We ran GFN1-xTB (tight binding) on the neutral Ru self-interstitial in ruthenium metal (vs. pure elements, 36 atoms/cell) and found that its formation energy is 7.26 eV. We ran r2SCAN on a neutral W antisite on the Zr site in cubic ZrW<sub>2</sub> (Fd-3m, cubic) (supercell of 24 atoms, under tungsten-rich conditions) and found that its formation energy is 1.37 eV. When a neutral Nb vacancy defect in orthorhombic Nb<sub>2</sub>MoSi<sub>6</sub> (C222, orthorhombic) (vs. pure elements, 36 atoms/cell) is calculated with PET-MAD-S 1.6 (machine-learned potential), the formation energy is 3.88 eV. We ran PBE on a neutral Ti vacancy defect in titanium mononitride (supercell of 32 atoms, under titanium-rich conditions) and found that its formation energy is 3.40 eV. We ran PET-OMat-S (machine-learned potential) on the neutral Sc self-interstitial in monoclinic YSc<sub>2</sub>N<sub>3</sub> (C2/m, monoclinic) (vs. pure elements, 24 atoms/cell) and found that its formation energy is 6.56 eV. When a neutral F vacancy defect in tetragonal Cu<sub>2</sub>NF (P-4m2, tetragonal) (vs. pure elements, 32 atoms/cell) is calculated with PET-MAD-S 1.6 (machine-learned potential), the formation energy is 3.78 eV. When a neutral O vacancy defect (site 2 of 8) in monoclinic ordered Mg<sub>0.125</sub>Zn<sub>0.875</sub>O (Pm, monoclinic) (vs. pure elements, 32 atoms/cell) is calculated with PBE, the formation energy is 4.17 eV. We ran PET-OMAD-S (machine-learned potential) on a neutral C interstitial in rock-salt TaC (Fm-3m) (32-atom cell, Ta-rich) and found that its formation energy is 6.45 eV. We ran PBE on the neutral H interstitial in triclinic Sn<sub>6</sub>Ge<sub>5</sub>Si (P1, triclinic) (vs. pure elements, 24 atoms/cell) and found that its formation energy is 0.98 eV. When a neutral Al vacancy in kalsilite (KAlSiO4) (P63) (42-atom cell, from the pure elements) is calculated with PET-OMat-S (machine-learned potential), the formation energy is 12.87 eV. We ran vdW-DF-C09 on the neutral Re(Mo) defect (site 1 of 2) in tungsten molybdenum rhenium sulfide WMo2ReS8 (No. 25) (24-atom supercell, referenced to the pure elements) (remark: doubtful: it includes the strain energy of another functional's geometry) and found that its formation energy is 1.68 eV. We ran LDA on a neutral Zr vacancy defect in trigonal ZrTi<sub>2</sub>N<sub>3</sub> (P-3m1, trigonal) (vs. pure elements, 24 atoms/cell) (remark: doubtful: it includes the strain energy of another functional's geometry) and found that its formation energy is 4.00 eV.